bare Mo(110) surface, reaction C6H9* + H2 → hexyne + H* at a full inhibitor layer of 3-hexyne (bound by hexyne → C6H9* + ½ H2; 3.3 per nm²), at a gas pressure of 10 Pa, in a 1.54 nm² simulation cell | transition-state theory on rev-vdW-DF2//r2SCAN+rVV10 (remark: r2SCAN+rVV10 missed its lab check on layers' densities and losses; a lower path may exist; the loss may only thin the layer; the reference surface relaxed to a lower form; the saddle covers only part of the step; the saddle may be that of another motion; the top comes before the co-reactant splits) | log10 of the net rate per site in s⁻¹, ignoring competing reactions (150 °C) -13.1 | log10 of the net rate per site in s⁻¹, ignoring competing reactions (250 °C) -8.1 | log10 of the net rate per site in s⁻¹, ignoring competing reactions (350 °C) -5.3 | log10 of the net rate per site in s⁻¹, ignoring competing reactions (450 °C) -3.3
SiO2(101) (α-cristobalite, OCH3 coverage 4.9 nm⁻²), reaction aniline → C6H6N(CH3)* + H* (in which the surface's O-C bond parts, with what it took from the surface in brackets), at a gas pressure of 10 Pa, in a 1.63 nm² simulation cell | transition-state theory on r2SCAN+rVV10 (remark: this method missed its lab check on sticking probabilities; a product has no bond to the surface, and might desorb; with estimated vibrations) | log10 of the net rate per site in s⁻¹, ignoring competing reactions (150 °C) -28.2 | log10 of the net rate per site in s⁻¹, ignoring competing reactions (250 °C) -23.3 | log10 of the net rate per site in s⁻¹, ignoring competing reactions (350 °C) -19.9 | log10 of the net rate per site in s⁻¹, ignoring competing reactions (450 °C) -17.4